Compound, Symmetry, System, Method, Remark, Specific surface energy [J/m^2], expt.
orthorhombic tungsten monoboride(001), -, 6.2 Å thin film, r2SCAN meta-GGA, doubtful: it includes the strain energy of another functional's geometry, 3.54, -
fluorite-type lutetium dihydride(110), No. 225, 5.3 Å thin film, DFT (PBEsol), -, 1.42, -
GeSiCSn(11-20), No. 156, 3.7 Å thin film, DFT (PBEsol), -, 0.85, -
matlockite-type PbFBr(100), -, 8.3 Å thin film, DFT (PBEsol), -, 0.24, -
Ni2ZnGa(110), No. 123, 8.1 Å thin film, r2SCAN meta-GGA, doubtful: it includes the strain energy of another functional's geometry, 1.43, -
ZnSiN2 (zinc silicon nitride), No. 160, "(11-20) surface plane, 4.6 Å thin film", optB88-vdW, doubtful: it includes the strain energy of another functional's geometry, 1.76, -
MgReN2(11-20), No. 194, 7.2 Å thin film, r2SCAN meta-GGA, -, 1.37, -
Ni3Al4, C2/m, "(001) surface, 4.6 Å film", DFT (PBEsol), doubtful: it includes the strain energy of another functional's geometry, 1.44, -
InGa2Al3As6(010), No. 8, 18.3 Å thin film, WC, doubtful: it includes the strain energy of another functional's geometry, 0.77, -
Co2Sb(100), No. 129, 7.4 Å thin film, DFT (PBEsol), -, 1.54, -
ordered Ta0.5Nb0.5N(11-20), No. 187, 8.9 Å thin film, r2SCAN+SOC, doubtful: it includes the strain energy of another functional's geometry, 2.78, -
CeAuSb2, P4/nmm, "(100) surface, 4.4 Å film", PET-OMat-S (machine-learned potential), -, 0.57, -
LaAu2Si2(100), No. 139, 6.6 Å thin film, DFT (PBE), -, 1.09, -
clausthalite (lead monoselenide), -, "(110) surface plane, 8.8 Å thin film", DFT (PBE), -, 0.25, -
Nb2C (niobium hemicarbide), No. 164, "(11-20) surface plane, 7.8 Å thin film", DFT (PBE), -, 2.95, -
ZrNiSi2(100), No. 31, 3.8 Å thin film, DFT (PBE), doubtful: it includes the strain energy of another functional's geometry, 1.42, -
2H-AuAlO2(11-20), -, 5.9 Å thin film, DFT (PBE), -, 0.95, -
Cu2CdSn(11-20), No. 187, 8.4 Å thin film, MACE-MPA-0 (machine-learned potential), -, 0.68, -
Ti3CrCN3(010), No. 8, 4.5 Å thin film, PET-OMat-S (machine-learned potential), -, 2.62, -
TiSiC2(11-20), No. 160, 9.6 Å thin film, DFT (PBE), -, 1.87, -
ordered Sn0.5Ge0.5O2(010), No. 31, 9.3 Å thin film, PET-OMat-S (machine-learned potential), -, 0.97, -
cubic titanium(IV) carbide(001), -, 6.5 Å thin film, DFT-LDA, doubtful: it includes the strain energy of another functional's geometry, 2.22, TiC (Fm-3m): mean surface energy 1.19 J/m² (face)
K4PtPd(11-20), No. 166, 5.4 Å thin film, DFT (PBEsol), -, 0.22, -
tetragonal AISe(110), -, 10.7 Å thin film, r2SCAN+D3(BJ)-ATM, -, 0.44, -
FePtGa2(110), No. 123, 10.5 Å thin film, PW91, doubtful: it includes the strain energy of another functional's geometry, 1.09, -
fcc elemental barium(111), -, 14.3 Å thin film, MS2, -, 0.33, -
PtNiZn2(110), No. 47, 8.6 Å thin film, DFT (PBEsol), -, 1.60, -
NiAl (nickel monoaluminide), No. 198, "(110) surface plane, 9.8 Å thin film", PET-OMat-S (machine-learned potential), -, 2.09, -
HfNF(110), No. 216, 12.7 Å thin film, AM05, doubtful: it includes the strain energy of another functional's geometry, 1.12, -
antifluorite dilithium telluride(311), -, 11.8 Å thin film, DFT (PBEsol), -, 0.61, -
anti-CdI2-type ditantalum carbide(10-10), -, 8.0 Å thin film, SevenNet-0 (machine-learned potential), -, 3.15, -
CdSbS2Br(010), No. 12, 7.8 Å thin film, DFT (PBE), doubtful: it includes the strain energy of another functional's geometry, 0.15, -